Calculated properties

Hf2ReH in No. 71 by rev-vdW-DF2 => atomic volume 14.8 Å3/atom